Computed values

PtSSe (P-3m1), 2D sheet, 2-layer slab; rev-vdW-DF2 (remark: doubtful); electron affinity 5.49 eV
RhGeTe(001) (Pbca), t_film = 11.5 Å; HSE06 hybrid DFT; electron affinity 4.75 eV
H2InPO5(001) (P-1), t_film = 13.0 Å; HSE06 hybrid DFT; electron affinity 3.24 eV
Ca2PbI6 (P-31m), 2D sheet, 3-layer slab; rVV10; electron affinity 3.25 eV
silicon phosphide (R-3m), 2D sheet, 2-layer slab; mTASK; electron affinity 3.59 eV
Ga2Al3As2Sb3 (R3m), (11-20) surface, 6.3 Å film; HSE12s; electron affinity 4.75 eV
CaMnOS (Cmc21), (100) surface, 7.5 Å film; DFT (PBEsol) (remark: not the ground state; doubtful: the cells may differ in a second way, such as a distortion that only some of them made, so their differences needn't come from the stated change); electron affinity 3.03 eV
MgCd2S2Se (Imm2), (100) surface, 6.2 Å film; HISS; electron affinity 3.47 eV
γ-tellurium dioxide(100), t_film = 10.7 Å; HISS; electron affinity 3.36 eV
ZrP2O6F2, neutral F vacancy in a sheet, 33-atom cell; HSE06 hybrid DFT (remark: doubtful); electron affinity 3.97 eV
Rb2TiBr4I2(010) (C2/m), t_film = 3.7 Å; N12-SX; electron affinity 4.05 eV
In2Ga2S5Se(100) (C2), t_film = 18.6 Å; HSE06 hybrid DFT (remark: doubtful: the cells may differ in a second way, such as a distortion that only some of them made, so their differences needn't come from the stated change); electron affinity 4.81 eV
RhTeBr, S substituting for Br in a sheet, 1 in 12; r2SCAN+D3(BJ) (remark: doubtful); electron affinity 5.06 eV
strontium arsenide(010) (Immm), t_film = 11.9 Å; DFT (PBEsol); electron affinity 2.82 eV
Tl2HSBr (P21/m), (100) surface, 18.0 Å film; N12; electron affinity 2.69 eV
TeSe2, 2D sheet; r2SCAN meta-GGA; electron affinity 3.72 eV
HfSn2S3Se3 (R3), sheet, 1 layer; optPBE-vdW (remark: doubtful); electron affinity 5.72 eV
AgBi2Se3Cl (P21/m), (010) surface, 8.2 Å film; DFT-LDA; electron affinity 4.57 eV
Ca4N2BrI(11-20) (R-3m), t_film = 7.4 Å; rev-vdW-DF2; electron affinity 2.42 eV
InGaAlP3(010) (Cc), t_film = 11.9 Å; v2-sregTM; electron affinity 4.05 eV
CsAuSe3(001) (C2/c), t_film = 10.6 Å; r2SCAN meta-GGA; electron affinity 3.35 eV
cesium calcium bromide(100) (Cmcm), t_film = 6.4 Å; HSE06 hybrid DFT; electron affinity 1.47 eV
CsAsH2 (Cm), (010) surface, 8.9 Å film; WC; electron affinity 1.23 eV
MgCd4S5(11-20) (R3m), t_film = 4.1 Å; EV93; electron affinity 3.20 eV
CsRb4Br5(001) (I4/mmm), t_film = 17.3 Å; r2SCAN+D3(BJ); electron affinity 1.12 eV
CaTlBr3, indium-on-calcium substitution in a sheet, 1 out of 6; HISS; electron affinity 4.12 eV
B4P2AsSb(010) (Cm), t_film = 6.7 Å; DFT (PBEsol); electron affinity 4.94 eV
Li2PtH6 (Fm-3m), (111) surface, 11.4 Å film; HISS; electron affinity 2.52 eV
WMoS2Se2 (C2/m), 2D sheet, 3-layer slab; rev-vdW-DF2 (remark: doubtful); electron affinity 3.78 eV
PbCdOCl2(010) (P21/c), t_film = 18.1 Å; r2SCAN+rVV10; electron affinity 3.38 eV
Y2CBr2 (R-3m), 2D sheet, 1L; HSEsol+SOC; electron affinity 4.65 eV
Ti2GeO6(001) (P42/mnm), t_film = 8.8 Å; LDA+U; electron affinity 4.71 eV